Simulation summary

At the revPBE level, a (001)-oriented bcc In surface (5.7 Å film) shows a density of states within about 0.2 eV of the Fermi level of 0.601 states/eV per atom.
According to r2SCAN+SOC, a (110) surface slab of PdAu (about 10 Å thick ({100} on the underlying cubic axes), with Pt for the outermost Au) has a density of states within about 0.2 eV of the Fermi level of 1.263 states/eV per atom.
According to DFT-PBE, a (10-11)-oriented hcp Al surface [#194] (10.9 Å film) has a density of states within about 0.2 eV of the Fermi level of 0.478 states/eV per atom.
At the DFT (r2SCAN) level, a (10-10) surface slab of TaNbC2 (about 8 Å thick) shows a density of states within about 0.2 eV of the Fermi level of 0.329 states/eV per atom.